Ti3Cu2 (I4/mmm, no. 139), using the Zr3Cu2 cell parameters | mBEEF | mean density of states in a window of roughly ±0.2 eV centred on EF: 1.263 states/eV per atom
Cd2GeO4 (I-42m) | GW (G0W0 from HSE06) | calculated VBM–CBM gap: 3.8 eV; vs experiment: Cd2GeO4 (amorphous): optical gap 3.4 eV
KAgTiF6 (P312, no. 149) | SevenNet-0+D3(BJ) (machine-learned potential) (remark: without LO-TO splitting) | top zone-centre optical mode: 555 1/cm
YGaAl2N4 (Cm, no. 8) | r2SCAN meta-GGA | directional harmonic mean hole mass ⟨1/mh*⟩⁻¹: 1.632 mₑ | G_VRH: 61.14 GPa | Hill Young's modulus EH: 163.3 GPa | isotropic Poisson ratio (VRH): 0.336 | aggregate compressional wave velocity VP: 7.440 km/s
SrBeSbH (P3m1, no. 156) | r2SCAN0 | calculated lowest direct band-gap energy E_dir: 3.596 eV
Sn2Ge3Se6 (C2, no. 5) | r2SCAN meta-GGA | frequency of the lowest Γ-point optical mode (negative values denote imaginary frequencies): -53.03 1/cm
Zr2Co2BiSb (P-4m2), 1 + 1 superlattice | vdW-DF2 | elastic-constant Debye temperature TD: 309.0 K
TaVCo6 (Cmmm, no. 65) | BEEF-vdW (remark: doubtful) | mean density of states in a window of roughly ±0.2 eV centred on EF: 1.094 states/eV per atom | spin polarization near the Fermi level: -55.83 % | maximum local spin moment: 1.124 Bohr magnetons
MnCo2Al4 (R-3m, no. 166) | MACE-MPA-0 (machine-learned potential) (remark: not the ground state) | G_VRH: 77.92 GPa | Hill Young's modulus EH: 195.2 GPa | C11: 242.8 GPa | C12: 87.60 GPa | C13: 63.30 GPa | C33: 269.6 GPa
NaAg4Cl5 (I4/mmm, no. 139) | EV93 | one-third of the trace of the high-frequency dielectric tensor: 3.890 | directionally averaged long-wavelength refractive index: 1.972 | birefringence n∥ − n⊥ relative to the optic axis: -0.026
Fe2PtPd (P4/mmm, no. 123), biaxially strained by +0.8% in the (001) plane | EAM (force field) | total energy per atom referenced to zero strain: 0.513 meV/atom | average in-plane normal stress (+ tensile, − compressive): 0.735 GPa
Mo2CuRh (I4/mmm, no. 139) | r2SCAN meta-GGA | mean density of states in a window of roughly ±0.2 eV centred on EF: 1.073 states/eV per atom | mean carrier speed at the Fermi energy: 3.451 10⁵ m/s | direction-averaged Drude plasma frequency: 5.593 eV | ωp (basal plane): 5.987 eV | ωp ∥ c: 4.708 eV | ρ0λ averaged over transport directions: 7.034 10⁻¹⁶ Ω m²